First-principles data

DFT-PBEsol predicts that ordered Ga₀.₆Al₀.₄P₀.₄Sb₀.₆ (I4̄m2, No. 119) (remark: doubtful: the gap is so narrow that the bands may be inverted) has a me* of 0.05 mₑ.
DFT-HSE06 predicts that Cs2UBr6 (Fm-3m) (remark: doubtful) has a D(E) averaged from about 0.2 eV below to about 0.2 eV above EF of 0.926 states/eV per atom and a near-EF spin polarization of 100 %.
MACE-MPA-0 (machine-learned potential) gives ScRu₂BP (Cmcm, No. 63) a Voigt–Reuss–Hill shear modulus of 40.51 GPa, a Young's modulus (Voigt–Reuss–Hill average) of 113.0 GPa, a Poisson's ratio from the Hill-averaged bulk and shear moduli of 0.395, a vL (polycrystal) of 5.930 km/s, an aggregate shear-wave velocity VS of 2.468 km/s and a Debye temperature from elastic constants of 341.5 K.
rev-vdW-DF2 gives SnTiBr6 (C2/m) a V/N of 30.7 A^3/atom.
DFT-PBEsol gives Sn₂P₃O₁₀ (Cm, No. 8) an E_form of -1.97 eV atom⁻¹.
PET-MAD-S 1.6 (machine-learned potential) predicts that ZrGa₆ (Fm3̄m, No. 225) has a Voigt–Reuss–Hill shear modulus of 45.08 GPa, a Young's modulus (Voigt–Reuss–Hill average) of 112.2 GPa, an elastic modulus C11 of 131.7 GPa, an elastic modulus C12 of 43.59 GPa, an elastic modulus C44 of 45.77 GPa and a Poisson's ratio from the Hill-averaged bulk and shear moduli of 0.244.
DFT-HSE06 gives Cd2OSe (P4/nmm) a computed minimum direct band gap of 0.949 eV.
N12 gives SnGe2C3Si2 (P1) (+1.2% biaxial strain in the (001) plane) an E(ε) − E(0) of 2.969 meV/atom and a direction-averaged in-plane stress σip (positive for tension) of 2.926 GPa.
DFT-r2SCAN predicts that Cu3AuAg6 (C2) has an a of 4.850 Å, a cell length b of 14.12 Å, a length of lattice vector c of 4.847 Å, a density of 10.94 g/cm³, a mean nearest-neighbor separation of 2.744 Å and a β angle of the conventional unit cell of 108.9 degrees.
DFT-r2SCAN predicts that CdMoN2 (P63mc) has a V/N of 12.0 A^3/atom.
vdW-DF2 predicts that Y₂Pt₃PdAl₂ (P3m1, No. 156) has a V/N of 20.4 A^3/atom.
DFT-PBEsol gives CsRbHg4As2 (Pmm2) a bulk modulus B0 of 20 GPa.
PBEsol+D3 gives ordered Cd₀.₂Hg₀.₂Zn₀.₆Se (Imm2, No. 44) (biaxial ε∥ = +3%, (001) plane) a hole effective mass (harmonic mean over directions) of 0.150 mₑ.
B3PW91 predicts that Zr₃PtS₆Se₂ (P3m1, No. 156) has a computed minimum direct band gap of 2.166 eV.
r2SCAN+rVV10 gives CaMgW₄O₁₀ (Amm2, No. 38) a D(E) averaged from about 0.4 eV below to about 0.4 eV above EF of 0.438 states/eV per atom.
DFT-HSE06 gives calcium metavanadate (CaV₂O₆) (C2/m, No. 12) (biaxial ε∥ = -2.4%, (001) plane) a V/N of 14.7 A^3/atom.